Ag2CuSnTe4 in No. 39
functional: r²SCAN
formation energy: -0.15 eV/atom

OsTlBr6 in No. 166
functional: GGA-PBEsol
formation energy: -0.44 eV/atom

V4AuAlGe2 in No. 187
functional: GGA-PBEsol
formation energy: -0.02 eV/atom

Mg5HgSTe5 in Pmm2
functional: r2SCAN+D3(BJ)
remark: doubtful: it includes the strain energy of another functional's geometry
formation energy: -0.98 eV/atom

MgZn5STe3Se2 in No. 6
functional: GGA-PBEsol
formation energy: -0.60 eV/atom

Hf3Co2Ir2Si5 in No. 25
functional: BEEF-vdW
formation energy: -0.60 eV/atom

Sc2O in No. 164
functional: RPA@r2SCAN
formation energy: -2.05 eV/atom

C6HI2N3O6 in No. 5
functional: rVV10
formation energy: -0.08 eV/atom

SrMgS2O8 in No. 148
functional: PBEsol+D3(BJ)
remark: doubtful: it includes the strain energy of another functional's geometry
formation energy: -2.22 eV/atom

LaFe2Ge in No. 194
functional: r²SCAN
formation energy: -0.16 eV/atom

gupeiite (triiron silicide)
functional: MACE-MPA-0 (machine-learned potential)
formation energy: -0.30 eV/atom
expt.: formation enthalpy = -93.8 kJ/mol (298 K)

Fe14MnCo in No. 139
functional: MACE-MPA-0 (machine-learned potential)
formation energy: 0.02 eV/atom